Simulation summary

| Crystal | Case | Functional | Remark | E_TS(covered) − E_TS(clean), both relative to the gas phase [eV] |
|---|---|---|---|---|
| reaction Cu(Me-amd)* → Cu* + Me-amd* on Al-terminated θ-CuAl2(001) precovered with 6.2 C2H5 per nm² | 1.46 nm² cell, Me-amd: N,N'-dimethylacetamidinate | RPBE//rev-vdW-DF2 | the layer has a lower arrangement that the search missed; the barrier may be far too high, as the path may not begin at the reactant's lowest pose; the saddle has no imaginary mode on a rigid slab; the surface itself rearranges; the clean surface was searched harder than the layer | 3.61 |
| reaction Ir(cod)(Cp)* → Ir(cyclo[CCH2CH2CHCHCH2CH2CH])(Cp)* + H* on Ir(111) precovered with 1.2 (Cp) per nm² | 1.61 nm² cell, cod: 1,5-cyclooctadiene | RPBE//rev-vdW-DF2 | it binds differently on the clean surface | -0.36 |
| step NH3* → NH2* + H* on p-cymene-precovered Ru(10-15) (0.6 p-cymene/nm²) | 1.69 nm² cell, cymene: p-cymene | RPBE//rev-vdW-DF2 | the barrier may be too high, as the path starts above the reactants' lowest state; the search may have missed a lower arrangement of the layer; the clean surface's cell may differ in width | 0.14 |
| reaction Ni(dmap)2* → Ni(dmap)* + dmap* on Al/Ni-terminated NiAl(110) precovered with 1.8 dmap per nm² | 1.64 nm² cell, dmap: 1-dimethylamino-2-propoxide | optB88-vdW//rev-vdW-DF2 | the same calculation in rev-vdW-DF2 missed its lab check on clean surfaces' barriers; the layer rearranges into a higher form than its reference, and a lower one may exist; the search may have missed a lower arrangement of the layer; the clean surface was searched harder than the layer; DFT didn't follow the whole path; it binds differently on the clean surface; the clean surface's value is doubtful | 1.32 |